{"formula": "PtPd5Cu6", "sg": "Cmmm", "case": "(010) slab, thickness t = 12.6 Å", "xc": "PET-OMat-S (machine-learned potential)", "surface energy γ [J/m²]": 1.48}
{"formula": "Ba2HfO4", "sg": "I4/mmm", "case": "(001) slab, thickness t = 20.0 Å", "xc": "MACE-MPA-0 (machine-learned potential)", "surface energy γ [J/m²]": 0.52}